When titanium platinum carbide (Ti7PtC5) in #166 (intermediate defect pair) is calculated with DFT (r2SCAN), the minimum Pt–Pt separation is 4.613 Å.

When the Fe-Co-Ni-Pt compound Fe8Co2Ni5Pt in #121 (intermediate defect pair) is calculated with DFT (r2SCAN), the minimum Pt–Pt separation is 3.307 Å.

When the Fe-Al-Pt compound Fe8Al7Pt in #139 (close dopant pair) is calculated with DFT (PBEsol), the minimum Pt–Pt separation is 2.711 Å.